DFT results

Q: What does r2SCAN with HSE06 band edges give for antisite Zr on the Ti sublattice ($\mathrm{Zr_{Ti}}$) in ordered Zr$_{0.5}$Ti$_{0.5}$O$_2$ (space group P2/c) (remark: further charges may be stable)?
A: The transition level above valence band (+2/0) is 0.55 eV and the transition level below conduction band (+2/0) is 4.20 eV.

Q: What does DD-RSH-CAM give for Al on Si's site in Ca7NbSi4O17F (space group Pc) (site 2a at 0.03 0.43 0.45)?
A: The transition level above valence band (0/-1) is 2.79 eV and the transition level below conduction band (0/-1) is 5.08 eV.

Task: estimate the r2SCAN+rVV10 with HSE06 band edges result for Mg on Y's site in CsYCdSe3 (space group Cmcm).
Answer: transition level above valence band (0/-1) 0.84 eV and transition level below conduction band (0/-1) 2.30 eV

Q: What does r2SCAN with HSE06 band edges give for a monovacancy ($\mathrm{Vac_{B}}$) in alpha-boron (Wyckoff position 18h (0.14, 0.86, 0.14))?
A: The transition level above valence band (0/-1) is 0.62 eV, the transition level below conduction band (0/-1) is 1.48 eV, the transition level above valence band (-1/-2) is 1.60 eV and the transition level below conduction band (-1/-2) is 0.50 eV.

Q: What does HSE06 give for Li at the Mg position ($\mathrm{Li_{Mg}}$) in magnesium germanium nitride (space group I-42d) (remark: further charges may be stable)?
A: The transition level above valence band (0/-1) is 0.82 eV and the transition level below conduction band (0/-1) is 3.13 eV.

Q: What does HSE06 give for a Se vacancy defect ($\mathrm{Vac_{Se}}$) in ordered CuGaSe$_{1.5}$S$_{0.5}$ (space group C2) (2a position with (x, y, z) = (0, 0.74, 0)) (remark: further charges may be stable)?
A: The transition level above valence band (+2/0) is 0.19 eV, the transition level below conduction band (+2/0) is 1.35 eV, the transition level above valence band (0/-2) is 1.39 eV and the transition level below conduction band (0/-2) is 0.14 eV.

Q: What does HSE06 give for Co at the Cu position ($\mathrm{Co_{Cu}}$) in La$_3$CuO$_2$S$_3$ (space group Pnma)?
A: The transition level above valence band (+1/0) is 1.19 eV and the transition level below conduction band (+1/0) is 0.64 eV.

Q: What does r2SCAN+rVV10 with HSE06 band edges give for an interstitial H atom ($\mathrm{H_{i}}$) in Ag$_2$SnTeSe$_2$ (space group Cmc2$_1$)?
A: The transition level above valence band (+1/-1) is 0.62 eV and the transition level below conduction band (+1/-1) is 0.13 eV.